Calculated properties

quartz (SiO2) (space group P3221), Pt_{i}, μ_tot(q = +2) = 0 μB, μ_tot(q = +1) = 1 μB / HSE06 / generalized coordinate change ΔQ, charge states +2/+1 6.71 amu^½ Å / peak atomic displacement for the +2/+1 charge-state pair 0.49 Å
monoclinic HfO2 (space group P21/c), N_{i}, μ_tot(q = -2) = 1 μB, μ_tot(q = -3) = 0 μB / HSE06 (remark: one charge is never the lowest (negative U); the same atoms are lower as another defect) / generalized coordinate change ΔQ, charge states -2/-3 7.46 amu^½ Å / peak atomic displacement for the -2/-3 charge-state pair 0.46 Å
GaN, Cu_{Ga}, μ_tot(q = -1) = 1 μB, μ_tot(q = -2) = 0 μB / r2SCAN / generalized coordinate change ΔQ, charge states -1/-2 1.09 amu^½ Å / peak atomic displacement for the -1/-2 charge-state pair 0.12 Å
beta-Si3N4 (space group P63/m), Si_{i}, μ_tot(q = -1) = 1 μB, μ_tot(q = -2) = 0 μB / HISS / generalized coordinate change ΔQ, charge states -1/-2 4.16 amu^½ Å / peak atomic displacement for the -1/-2 charge-state pair 0.40 Å
InGaZnO4 (space group P2/m), Se_{O}, ordered cation arrangement, at the O site with 2 Ga and 2 Zn nearest neighbours, mean distance 2.03 Å, net magnetization 1 μB in charge state +3 and 0 μB in charge state +2, metastable structure in charge state +3 / DD-r2SCAN (remark: one charge is never the lowest (negative U)) / generalized coordinate change ΔQ, charge states +3/+2 5.05 amu^½ Å / peak atomic displacement for the +3/+2 charge-state pair 0.28 Å
4H-SiC (space group P63mc), Nb_{Si}, k configuration on the Si sublattice, M(q = 0) = 1 μ_B, M(q = -1) = 2 μ_B / HISS / generalized coordinate change ΔQ, charge states 0/-1 1.29 amu^½ Å / peak atomic displacement for the 0/-1 charge-state pair 0.11 Å
zincblende SiGe (space group F-43m), (V_{Si} + V_{Si}) complex, ordered compound, not a random alloy, M_tot(q = +1) = 1 μB, M_tot(q = 0) = 0 μB / HISS (remark: the same atoms are lower as another defect; it has rearranged away from the named sites; the spin is unsure; may be a broken-symmetry spin state) / generalized coordinate change ΔQ, charge states +1/0 2.79 amu^½ Å / peak atomic displacement for the +1/0 charge-state pair 0.23 Å